{"compound": "HfRh", "space_group": "P4/mmm, No. 123", "system": "cell parameters taken from TiRh", "method": "vdW-DF3-opt2", "D(E) averaged from about 0.2 eV below to about 0.2 eV above E_F [states/eV per atom]": 0.834, "⟨v_F⟩ [10⁵ m/s]": 5.251}
{"compound": "Ca₂Cd₃Cu₂", "space_group": "C2/m, No. 12", "method": "r²SCAN", "D(E) averaged from about 0.2 eV below to about 0.2 eV above E_F [states/eV per atom]": 0.451}
{"compound": "IrNiCu2", "space_group": "C2/m", "system": "-2% biaxial strain in the (100) plane", "method": "HSE", "D(E) averaged from about 0.2 eV below to about 0.2 eV above E_F [states/eV per atom]": 0.326, "⟨v_F⟩ [10⁵ m/s]": 6.542, "E_strained − E_unstrained [meV per atom]": 15.79, "mean in-plane stress (negative in compression) [GPa]": -10.71}
{"compound": "Rh4NiCu", "space_group": "P3m1", "system": "-2.4% uniaxial strain along [0001], other dimensions held", "method": "GGA-PBEsol", "D(E) averaged from about 0.2 eV below to about 0.2 eV above E_F [states/eV per atom]": 1.483, "spin polarization near E_F [%]": -2.99, "largest single-site spin moment (m_max) [μB]": 0.657, "uniaxial stress (+ tensile, − compressive) [GPa]": -10.43}
{"compound": "CaMg3La2Ni4", "space_group": "C222", "system": "on the lattice of CaMg3La2Pt4", "method": "LDA", "D(E) averaged from about 0.2 eV below to about 0.2 eV above E_F [states/eV per atom]": 0.655}
{"compound": "Sc₃CoAl", "space_group": "P6₃/mmc, No. 194", "method": "mBEEF", "D(E) averaged from about 0.2 eV below to about 0.2 eV above E_F [states/eV per atom]": 0.833}
{"compound": "LaY₃Ag₂", "space_group": "P4/mmm, No. 123", "system": "uniaxial [110] strain of +1.2%", "method": "PBEsol+SOC", "D(E) averaged from about 0.2 eV below to about 0.2 eV above E_F [states/eV per atom]": 1.145, "E_strained − E_unstrained [meV per atom]": 0.798, "uniaxial stress (+ tensile, − compressive) [GPa]": 0.762}
{"compound": "Al₄BN₄Sb", "space_group": "R3m, No. 160", "method": "vdW-DF3-opt2", "D(E) averaged from about 0.2 eV below to about 0.2 eV above E_F [states/eV per atom]": 0.102}